pristine GaN(10-10), ordered monolayer of the carboxylic acid C13H10O2 (R-COOH → RCOO* + H*, R = biphenyl-4-yl, H* on a surface anion) | r2SCAN+rVV10 on rev-vdW-DF2 geometries (remark: this kind of calculation missed its lab check) | packing density with the lowest energy per molecule (out of 2.43, 3.04 and 4.06): 3.04 molecules/nm²